Al4In2As3P3 (P3m1, no. 156), (0001) biaxial strain, ε = -0.75%
functional: r²SCAN
orientationally averaged effective hole mass (harmonic average): 0.297 m_0
elastic strain energy: 1.397 meV per atom
half-trace of the in-plane stress tensor (compression negative): -1.273 GPa

FeMn2PtNi4 (Pmmm)
functional: GGA-PBEsol
remark: not the ground state; doubtful: it relaxed to a cell whose proportions differ from the given one's by over 8%
incompressibility: 193 GPa

HfCuSn (P63mc)
functional: GGA-PBEsol
volume per atom: 17.9 Å3/atom

BiSc4Se3 (Pmmm, no. 47), uniaxially strained by +2.4% along [010]
functional: HSE
volume per atom: 22.3 Å3/atom

InCu3PbS4 (Ama2, no. 40)
functional: r²SCAN
electron effective mass m*: 0.46 m_0

CaYLi2Sn2 (P-3m1)
functional: r2SCAN+D3(BJ)
enthalpy of formation: -0.73 eV/atom

Y3MoO6 (R-3), +1% biaxial strain in the (10-10) plane
functional: GGA-PBEsol
remark: doubtful: a missing or small moment may come from starting with too little spin, or none
volume per atom: 13.0 Å3/atom

V2WS2Se4 (P3m1, no. 156), sheared by +4.5% between the [11-20] and [1-100] axes
functional: HSE06+D3(BJ)
largest on-site spin moment: 1.248 Bohr magnetons

CuCoCa2N2 (Pmmm, no. 47)
functional: PET-OMat-S (machine-learned potential)
modulus of rigidity (Hill average): 52.70 GPa
Young's modulus (Voigt–Reuss–Hill average): 134.5 GPa
Hill-averaged Poisson ratio: 0.276
polycrystalline longitudinal sound velocity: 6.357 km/s
transverse acoustic velocity vT in polycrystalline form: 3.535 km/s
ΘD (elastic): 473.8 K

Pb4H6Cl10Si4 (P-1, no. 2), P = 1.5 GPa
functional: rVV10
volume per atom: 22.2 Å3/atom

Nb2TiPtS8 (P3m1, no. 156)
functional: HSE06+D3(BJ)
calculated E_gap: 0.00 eV

Co4Fe3 (I4/mmm, no. 139)
functional: MACE-MPA-0 (machine-learned potential)
remark: without LO-TO splitting
highest Γ-point phonon frequency: 258 cm-1

Al2PdFe2B2 (Cmmm, no. 65), (001) biaxial strain, ε = -0.8%
functional: HISS
net spin moment: 0.58 Bohr magnetons per atom

Zn3Sn3Se2Te4 (C2/m)
functional: PET-MAD-S 1.6 (machine-learned potential)
remark: doubtful: it relaxed to a cell whose proportions differ from the given one's by over 8%
lowest optical phonon frequency at Γ (imaginary shown as negative): -86.55 cm-1

Pt7CoGe4 (Pm, no. 6), (001) biaxial strain, ε = +3%
functional: GGA-PBEsol
volume per atom: 15.0 Å3/atom

BAl3Sb2As2 (Cmm2, no. 35)
functional: PET-OMat-S (machine-learned potential)
modulus of rigidity (Hill average): 37.11 GPa
Young's modulus (Voigt–Reuss–Hill average): 93.66 GPa
Hill-averaged Poisson ratio: 0.262
estimated Vickers hardness (empirical correlation): 5.603 GPa
polycrystalline longitudinal sound velocity: 5.231 km/s
transverse acoustic velocity vT in polycrystalline form: 2.970 km/s